Compound & Space group & Case & Functional & Remark & Result \\
\hline
LuCuO2 & P63/mmc & neutral Cu-on-Lu antisite, 32-atom cell & hybrid DFT (HSE06) & - & calculated maximum gap around the Fermi energy 2.388 eV; calculated HOMO-LUMO gap 0.919 eV; M_tot per cell 2 μ_B; maximum local spin moment 0.931 μ_B \\
MgB₄ (magnesium tetraboride) & Pnma & Br_B defect (5-fold site), 1 of 32 replaced & hybrid DFT (HSE06) & - & calculated maximum gap around the Fermi energy 1.030 eV; calculated HOMO-LUMO gap 1.030 eV \\
BiGaO₃ & P2₁/c & Zn_Ga defect, 1 of 8 replaced & DFT (r2SCAN) & - & calculated maximum gap around the Fermi energy 3.005 eV; calculated HOMO-LUMO gap 0.501 eV \\
Cd₅Mg₃S₆Se₂ & Cm & V_S⁰ defect (site 3 of 6), calculated in a cell of 32 atoms & hybrid DFT (HSE06) & - & calculated maximum gap around the Fermi energy 2.313 eV; calculated HOMO-LUMO gap 2.313 eV \\
HgMgS₃Zn & P3m1 & Bi_Hg defect (site 2 of 2), 1 of 8 replaced & hybrid DFT (HSE06) & doubtful: a missing or small moment may come from starting with too little spin, or none & calculated maximum gap around the Fermi energy 1.617 eV; calculated HOMO-LUMO gap 0.000 eV; M_tot per cell 0.000 μ_B; maximum local spin moment 0.000 μ_B \\
AgCs₂NbSe₄ & Fddd & Ti_Nb defect, 1 of 4 replaced & revM06 & - & calculated maximum gap around the Fermi energy 2.566 eV; maximum local spin moment 0.164 μ_B \\
CdMgSe₃Zn & P3m1 & V_Se⁰ defect (next to 3 Cd and 1 Zn), calculated in a cell of 48 atoms & hybrid DFT (HSE06) & - & calculated maximum gap around the Fermi energy 1.928 eV; calculated HOMO-LUMO gap 1.928 eV \\
Cs2NaAuF6 & I4/mmm & Cl substituting for F (6-fold site), 1 in 18 & hybrid DFT (HSE06) & - & calculated maximum gap around the Fermi energy 3.005 eV; calculated HOMO-LUMO gap 2.989 eV \\